First-principles data

Compound, Symmetry, System, Method, Remark, Result
one additional H atom incorporated in an amorphous Ti60Ni40 matrix, -, "in one cell, at the highest saddle of the easiest endless path, with nearby atoms Ni 1.62, Ti 1.91, Ti 1.95, Ti 2.05 Å away", DFT (r2SCAN), "a learned potential made the glass; no mode is imaginary here, as the unstable one also moves the host", "vibrational frequency ν_min of H (lowest of 3 modes, fixed host) 238 cm^-1; frequency of the second-lowest of the three hydrogen vibrational modes with the host held fixed 1274 cm^-1; highest of the three H vibrational frequencies with host atoms fixed 1401 cm^-1"
"tetragonal (P42/nmc) Hf0.5Zr0.5O2 with Sc on 6.25% of the cation sites, compensating vacancies on 1.56% of the O sites and uncompensated vacancies on 3.12% of the O sites", -, "stress-free, one quasi-random Hf15Zr15Sc2O61 cell", r2SCAN+rVV10, not checked against measurements, shortest pseudocubic lattice parameter 5.065 Å; intermediate pseudocubic lattice constant 5.066 Å; largest pseudocubic lattice parameter 5.155 Å
monoclinic Ga2O3, -, "copper substitutional on gallium, charge 0, spin 1, on the Ga site with 6 O at a mean 2.00 Å, about Cs symmetry, nucleus: O with 3 Ga at 1.87 to 2.07 Å and 1 Cu at 2.05 Å, 2.05 Å from the atom with the most spin, mean of 2 alike", hybrid DFT (HSE06), -, p-projected spin magnetization within the atom's PAW sphere 0.106 electrons
gaseous methoxo(methyl)bis(methylcyclopentadienyl)zirconium (Zr(MeCp)2Me(OMe)), -, "C atom (bonded to 3 H and O), molecule in isolation", r2SCAN on r2SCAN+rVV10 geometries, -, "C Bader charge (ground state) 0.53 e; net Bader charge of the core-ionized carbon atom, core-hole charge included -0.53 e"
Ni-substituted polar orthorhombic HfO2 with Ni on 6.25% of cation sites and 3.12% of the O sites vacant to compensate it, -, "cell and ions relaxed to zero stress, single Hf30Ni2O62 SQS cell", DFT-LDA, "not checked against measurements; the gap is narrow, which makes responses unsure", "isotropic aggregate bulk modulus, (KV + KR)/2 225 GPa; shear modulus G (VRH) 103 GPa"
"reaction Si(OH)3-OHf(OH)3 + OH⁻ (aqueous Si–O cleavage, Hf silicate cluster model)", -, "with 3 extra explicit water molecules and 1 M etchant, via an associative route", ωB97M-V/C-PCM//B3LYP-D4, "this method missed its lab check; includes the metal's uptake of water; the metal may hold too few waters; forms with a further bridge, which can be much lower, were left out", "Gibbs free energy of association of the separated reactants into the reactant complex at 25 °C -118.3 kJ mol⁻¹; ΔG_TS1 relative to the sum of the isolated reactants (Si–O bond making, T = 25 °C) -37.5 kJ mol⁻¹; free energy of intermediate 1 (adduct) at 25 °C with respect to the separated reactants -46.9 kJ mol⁻¹; ΔG of the second intermediate vs. separated reactants (adduct, 25 °C) -69.2 kJ mol⁻¹; ΔG(TS3, Si–O cleavage) vs. separated reactants at 25 °C -55.9 kJ mol⁻¹; Gibbs energy ΔG of the post-reactive complex relative to the reactants at infinite separation (25 °C) -100.3 kJ mol⁻¹"
a-In2O3, -, "In atom (bonded to 6 O at 2.09 to 2.24 Å), sample 1, generated by quenching, no defect introduced", DFT (r2SCAN), "such values missed their lab check, which had only other elements; a learned potential made the glass", ¹¹⁵In nuclear quadrupole coupling constant (C_Q) -93 MHz; quadrupolar asymmetry 0.68
ordered In0.125Al0.875N, Cm, "calcium substitutional on aluminum, chemically ordered alloy, host site 2a with 4-fold N coordination, d_avg = 1.91 Å, μ_Ca = -2.43 eV and μ_Al = -3.06 eV vs. the elements", r2SCAN with HSE06 band edges + a polaron self-interaction correction, not converged with the cell's size; not checked against measurements, charge-state 0 formation energy (EF at the VB maximum) 3.24 eV
"added Ni atom in organosilicate glass (SiCOH), methyl-to-silicon ratio 2:3", -, "charge q = 0, average of all cells", DD-PBE0 on r2SCAN geometries, not checked against measurements; the glass is a bond-switching model; a saddle is unconfirmed; an electronic state is unsure, barrier for 10 Å migration out of its deepest site 1.34 eV
clean W(110), -, "reaction [C5H7O2]* + Ta(NMe2)5 → NMe2* + [C5H7O2]Ta(NMe2)4* (Ta(NMe2)5 = pentakis(dimethylamido)tantalum) at a full inhibitor layer of acetylacetone (enol) (bound by Hacac → C5H7O2* + ½ H2; 2.7 per nm²), less one molecule per cell,, 1.48 nm² supercell, gas pressure 10 Pa", transition-state theory on rev-vdW-DF2//r2SCAN+rVV10, "not checked against measurements; from a constrained structure, not a true saddle; with estimated vibrations", "log k (base 10, k in s⁻¹) for the surface reaction from the adsorbed state at 250 °C -21.7"
paratellurite (TeO2), -, hydrogen substitutional on oxygen, hybrid DFT (HSE06), the host's gap may be too narrow; this method missed its lab check, ε(1+/1-) − Ev 2.83 eV; Ec − ε(1+/1-) 1.37 eV
WSi2, -, "(2 1 -1) face, C11b structure, unreconstructed, vicinal to (110), second lowest-energy edge termination in PBEsol at midway chemical potentials, whose least coordinated atom is Si with 5 neighbours, with 1 more Si atom per period than the crystal and its terraces would have", LDA on rescaled PBEsol geometries, not checked against measurements, surface formation energy (chemical potentials midway between the pure elements' limits) 2.75 J m-2
amorphous gallium zinc oxide with an atomic Ga:Zn ratio of 1:5, -, "Zn atom (bonded to 5 O at 1.95 to 2.28 Å), sample 1, generated by quenching, no defect introduced", HSE06 on r2SCAN geometries, such values missed their lab check; a learned potential made the glass, ⁶⁷Zn quadrupolar coupling constant C_Q -27.1 MHz
gas-phase reaction AlEt2Cl + H2O → AlEt2(OH) + HCl, -, -, ωB97M-V, not checked against measurements; the saddle lies below the separated products; the reactants first form a complex; the barrier from the reactants' complex may be much higher, "apparent enthalpy barrier of the single step at 298 K, relative to infinitely separated reactants -1.7 kJ mol⁻¹; one-step Gibbs free energy barrier at 298 K and 1 bar relative to the separated reactants 42 kJ mol⁻¹; one-step Gibbs free energy barrier at 500 K and 1 bar relative to the separated reactants 73 kJ mol⁻¹; one-step Gibbs free energy barrier at 700 K and 1 bar relative to the separated reactants 103 kJ mol⁻¹; ΔS_act at 298 K, 1 bar (one step, reactants at infinite separation) -148 J/(mol K)"
the reaction CO2* → CO* + O* on Si-terminated CoSi2(111), -, -, rev-vdW-DF2, "this method missed its lab check; the barrier may be too low, as DFT didn't follow the whole path", "forward barrier Ea,fwd, referenced to the adsorbed reactant 0.81 eV; ETS − E(gas-phase reactant) 0.14 eV"
Mo, Im-3m, "N_i at the pure edge dislocation, b = (1/2)⟨111⟩,, b = 1/2⟨111⟩, ξ ∥ ⟨112⟩, (110) glide plane, defect repeated periodically every 7.7 Å along the line", DFT (PBEsol), -, "nearest-neighbor distance of N at the dislocation core 2.03 Å; Löwdin Q(N), core site -0.65 e; distance r from the core center, most stable site 1.5 Å; ΔV/V (Voronoi) of its most favorable site in the clean core 5.1 %"
substitutional Si on the Al site at the Σ3 (111)[1-10] symmetric tilt grain boundary of CsCl-type IrAl, -, 1 solute atom per 0.62 nm², DFT (r2SCAN), not checked against measurements, "segregation energy at the most stable site, relative to a substitutional site in bulk IrAl (negative = favorable segregation) -1.06 eV"
ordered Hf0.5Zr0.5O2, P-1, "magnesium interstitial defect, chemically ordered alloy", DD-RSH-CAM, the carriers may be the host's own; a lower state may be missing; a charge may not be stable; this method missed its lab check on levels, zero-phonon line energy E_ZPL for capture of a hole by the defect with charge +1 5.45 eV; relaxation energy for hole capture in charge state +1 1.13 eV; peak emission energy Eem for hole capture at charge +1 (if radiative) 4.32 eV; emission linewidth at 300 K for hole capture by the +1 charge state 0.70 eV
the first intermediate in the aqueous cleavage of the Si-O bond of SiF3-OSiF3 (a cluster model of SiO2) by HF2⁻, -, "3 further explicit waters, etchant at 1 mol/L, associative path; at this point: adduct", ωB97M-V/SMD//B3LYP-D4, -, Wiberg bond index of the Si–O bond to the leaving group 0.61; IAO charge on the central Si atom 2.02 e; q_IAO(leaving O) -1.02 e
amorphous SiO2 with 4.1 OH/nm², -, "MoO2Cl2 adsorbed on a full inhibitor layer of 2,2,6,6-tetramethyl-3,5-heptanedione (enol) (bound by Hthd + OH* → C11H19O2* + H2O; 1.4 per nm²), 1.45 nm² periodic slab model", rev-vdW-DF2//r2SCAN+rVV10, not checked against measurements; one patch of a glass that a learned potential made; the reference layer relaxed to a lower form; the slab has a lower form, non-dissociative adsorption energy (negative if bound) -0.42 eV
N_i at the Σ3 (111)[1-10] STGB in CsCl-type NiAl, -, 1 solute atom per 0.57 nm², RPBE, not checked against measurements, lowest segregation energy relative to an interstitial site in bulk NiAl (negative = favored) -1.08 eV
amorphous InGaZnO4 quenched at 270 K/ps, -, "O atom (bonded to 3 In and 1 Zn; 3.74 Å from the defect) at interstitial H (charge -1; as a hydroxyl; nearest metals In at 2.7 Å, In at 2.8 Å, Ga at 3.2 Å, In at 3.5 Å and Zn at 3.5 Å)", DFT (r2SCAN), "not checked against measurements; a learned potential made the glass; it may ionize in a larger cell; metals trap two of the electrons, and in HSE06 such forms are almost never as stable as charge +1; without the cell's charged background, about 0.2 eV higher per unit of positive charge; with the core hole its sign may differ", initial-state oxygen 1s core-electron binding energy minus its mean value in the film without defects 0.43 eV; initial-state oxygen 1s core-electron binding energy minus that of the same atom without the defect -0.22 eV
isolated neutral Zn–Ba diatomic system, -, "lowest state found, referenced to the free atoms", scalar-relativistic r2SCAN, not checked against measurements, interaction energy at a separation of 0.7 Å 773.5 eV; interaction energy at a separation of 0.8 Å 463.4 eV; interaction energy at a separation of 0.9 Å 280.3 eV; interaction energy at a separation of 1 Å 174.6 eV; interaction energy at a separation of 1.1 Å 112.7 eV; interaction energy at a separation of 1.2 Å 74.85 eV
isolated neutral He–Ne diatomic system, -, "lowest state found, referenced to the free atoms", scalar-relativistic CCSD(T), the same calculation in r2SCAN missed its lab check on noble gases' repulsion below 80 eV, interaction energy at a separation of 0.25 Å 328.8 eV; interaction energy at a separation of 0.3 Å 217.7 eV; interaction energy at a separation of 0.35 Å 150.6 eV; interaction energy at a separation of 0.4 Å 108.7 eV; interaction energy at a separation of 0.45 Å 81.87 eV; interaction energy at a separation of 0.5 Å 64.30 eV